| Crystal | Symmetry | Method | Result |
|---|---|---|---|
| NaOH·4H2O | P212121 | r2SCAN+rVV10 | volume 8.0 Å³/atom |
| Y3Cu3Ga | C2/m | r2SCAN | electrons per atom (filled shells, Y 4d) 2.1; band centre from the Fermi level (filled shells, Y 4d) -1.85 eV; electrons per atom (filled shells, Cu 3d) 9.7; band centre from the Fermi level (filled shells, Cu 3d) -3.26 eV; electrons per atom (filled shells, Ga 4s) 1.2; band centre from the Fermi level (filled shells, Ga 4s) -6.54 eV |
| Sc8Si3Te4Se | R-3m | r2SCAN | reflectance (450 nm) 38 %; reflectance (550 nm) 36 %; reflectance (633 nm) 44 %; reflectance (650 nm) 44 % |
| Y8Pt3Se4S | R-3m | r2SCAN | elastic constant (C11) 122 GPa; elastic constant (C12) 46.1 GPa; elastic constant (C13) 58.3 GPa; elastic constant (C33) 117 GPa; elastic constant (C44) 40.2 GPa; elastic constant (C14) -10.2 GPa |
| RbK2ZnCl5 | I4/mcm | HSE06 | calculated band gap 5.71 eV |
| La6Co2Pd | P-31m | r2SCAN+rVV10 | states at the Fermi level 1.03 per eV per atom |
| tetragonal Zn2Pt2Y | I4/mmm | r2SCAN | reflectance (450 nm) 48 %; reflectance (550 nm) 53 %; reflectance (633 nm) 59 %; reflectance (650 nm) 60 % |
| orthorhombic Sr3BaS4 | Cmmm | r2SCAN+rVV10 | energy above hull 16 meV/atom; cohesive energy 5.01 eV/atom; density 3.84 g/cm³ |
| orthorhombic CuTi3N | Cmcm | r2SCAN | nearest neighbours (Ti–N) 2.06 Å; nearest neighbours (Ti–Cu) 2.58 Å |
| hexagonal Co4DyB | P6/mmm | r2SCAN | colour CIELAB (L*) 81; colour CIELAB (a*) 1; colour CIELAB (b*) 4; colour CIELAB (C*) 4 |
| monoclinic FeHgRb2Br6 | C2/m | r2SCAN+U+rVV10 | volume 30.9 Å³/atom |
| rhombohedral Sc2(SeO3)3·3H2O | R3c | r2SCAN | energy of formation -1.59 eV/atom |
| rhombohedral Zn9Hf2Sc | R-3m | r2SCAN | net moment 0.15 μB/atom |
| orthorhombic Pt2Ca3P3 | Cmcm | r2SCAN | electrons per atom (filled shells, Pt 5d) 9.2; band centre from the Fermi level (filled shells, Pt 5d) -3.73 eV; electrons per atom (filled shells, P 3p) 4.2; band centre from the Fermi level (filled shells, P 3p) -3.63 eV |
| tetragonal Al2GaTi5 | I4/mmm | r2SCAN | width of hyperbolic range 0.00 eV; mean interband ε2 from 800 to 2500 nm 44 |
| Zn2InGaO5 | P63/mmc | r2SCAN | distance to the next valence band 0.00 eV |